First-principles data

Formula	Space group	Method	Formation enthalpy [eV per atom]
CuCo2O4	P21/c	r²SCAN+U	-1.05
Al2Hf3N5	C2/m	r²SCAN	-1.51
BeMnO₂	Pna2₁	r²SCAN+U	-2.46
Cs8CrO5(N3)3F	C2	r²SCAN	-1.10